First-principles data

According to RPA@r2SCAN, Cu3Au2 (space group #166) has a formation energy of 0.0 eV per atom. According to DFT-PBEsol, InSbSe2 (space group P4/mmm) has a formation energy of -0.3 eV per atom. According to DFT-PBEsol, Y4CSn2 (space group #139) has a formation energy of -0.8 eV per atom. According to DFT-r2SCAN, InMg2N (space group #166) has a formation energy of -0.6 eV per atom. At the LAK level, LiK2F6 (space group P-62m) (remark: doubtful: it includes the strain energy of another functional's geometry) shows a formation energy of -1.8 eV per atom. At the DFT-PBEsol level, MnCu2SiSe4 (space group #121) shows a formation energy of -0.3 eV per atom. At the DFT-PBEsol level, LiNi2 (space group Fd-3m) shows a formation energy of 0.0 eV per atom. At the DFT-PBEsol level, Ni4Re (space group #87) shows a formation energy of -0.1 eV per atom. According to r2SCAN+D3(BJ), Re2V2Se5Te3 (space group #156) (remark: doubtful: it includes the strain energy of another functional's geometry) has a formation energy of -0.4 eV per atom. At the optB86b-vdW level, SrCaIr2O6 (space group C2/m) (remark: doubtful: it includes the strain energy of another functional's geometry) shows a formation energy of -1.9 eV per atom. According to LAK, InAlPt (space group #129) (remark: doubtful: it includes the strain energy of another functional's geometry) has a formation energy of -0.8 eV per atom. According to DFT-HSE06, Cd2GaFe3 (space group #123) (remark: doubtful: it includes the strain energy of another functional's geometry) has a formation energy of 0.2 eV per atom. At the PET-OMat-S (machine-learned potential) level, NbCsS2 (space group #187) shows a formation energy of -1.0 eV per atom. According to r2SCAN-L, Ag2SrTe2 (space group #15) has a formation energy of -0.8 eV per atom. At the LAK level, MoFe2AuN (space group P4/mmm) (remark: doubtful) shows a formation energy of 0.0 eV per atom. According to WC, Ga2Mo2C (space group #194) (remark: doubtful: it includes the strain energy of another functional's geometry) has a formation energy of -0.2 eV per atom. At the mBEEF level, C15 Ni2Zr shows a formation energy of -0.4 eV per atom. According to DFT-HSE06, NaSbSeTe (space group #160) has a formation energy of -0.6 eV per atom. At the DFT-r2SCAN level, Hg6Cd2Sr (space group #71) shows a formation energy of -0.2 eV per atom. According to DFT-r2SCAN, Ge4S2SeTe (space group #160) has a formation energy of -0.1 eV per atom. At the SCAN level, Zn3Mg2Se5 (space group #44) (remark: doubtful: it includes the strain energy of another functional's geometry) shows a formation energy of -1.0 eV per atom. According to DFT-PBEsol, Ga3B3As4P2 (space group #156) has a formation energy of 0.0 eV per atom. At the r2SCAN+D3(BJ)-ATM level, Mg4La4BiSb3O2 (space group Amm2) shows a formation energy of -1.5 eV per atom. According to RPA@r2SCAN, Pb2SeTe (space group #156) has a formation energy of -0.3 eV per atom. According to DFT-HSE06, Sr2Zn7Al (space group P-4m2) has a formation energy of -0.2 eV per atom. At the DFT-PBEsol level, Fe4USi4 (space group #87) (remark: not the ground state) shows a formation energy of -0.4 eV per atom. According to TM, GaBa3O (space group #221) has a formation energy of -1.2 eV per atom. At the PET-MAD-S 1.6+D3(BJ) (machine-learned potential) level, LiC2N3 (space group Cmcm) shows a formation energy of -0.2 eV per atom. At the PET-OMat-S (machine-learned potential) level, Zr3WSe6 (space group R-3) shows a formation energy of -1.0 eV per atom. At the MACE-MPA-0 (machine-learned potential) level, TaW5Mo (space group Fmm2) shows a formation energy of 0.0 eV per atom. According to DFT-PBEsol, Sr4As2ClBr (space group P-1) (P-1 order) (remark: doubtful: it relaxed to a cell whose proportions differ from the given one's by over 8%) has a formation energy of -1.7 eV per atom. According to r2SCAN+SOC, Ag3TlGa2Te6 (space group I-4) (remark: doubtful: it includes the strain energy of another functional's geometry) has a formation energy of -0.3 eV per atom.